Calculations on a C atom (bonded to 3 H and Hf) of intact adsorbed HfCp2Me2 on hydroxylated m-HfO2(-111) with terminal and bridging OH coverages of 2.3 and 2.3 nm⁻² (adsorbed at an areal density of 0.76/nm²) with r2SCAN ΔSCF on r2SCAN+rVV10 geometries (remark: not checked against measurements) yield a core-level C 1s binding-energy shift (relative to C bonded to 3 H and Hf in gaseous HfCp2Me2) of -0.13 eV, an initial-state part of the C 1s shift (relative to C bonded to 3 H and Hf in gaseous HfCp2Me2) of 1.07 eV and a final-state (screening) part of the C 1s shift (relative to C bonded to 3 H and Hf in gaseous HfCp2Me2) of -1.20 eV.
Calculations on a C atom (in C5H7O2, which has no bond to the surface; bonded to H and 2 C) of reacted acetylacetone (enol) (split into C5H7O2 (with no bond to the surface) and H (on N)) on β-Si3N4 (10-10) with surface densities of 4.5 nm⁻² for NH2 and 4.5 nm⁻² for NH (adsorbed at an areal density of 0.76/nm²) with HSE06 ΔSCF on r2SCAN+rVV10 geometries (remark: not checked against measurements; other products may be lower) yield a C 1s core-electron binding energy shift (ΔCEBE) from the C whose bonded neighbours are H and 2 C in gas-phase H(acac) of -2.10 eV.
With r2SCAN ΔSCF on r2SCAN+rVV10 geometries, we obtain for a C atom (in a molecule with no bond to the surface; bonded to 3 H and Si; one of 6 alike) of intact adsorbed SiMe3(NHSiMe3) on α-cristobalite SiO2(101) with 4.9 single silanols per nm² (coverage 0.61 per nm²) (remark: not checked against measurements) a core-level C 1s binding-energy shift (relative to C bonded to 3 H and Si in gaseous SiMe3(NHSiMe3)) of -0.15 eV.